crystal & space group & functional & formation energy [eV/atom] \\
\hline
orthorhombic Ca$_{2}$TiSnO$_{6}$ & Amm2 & DFT-PBE & -2.6 \\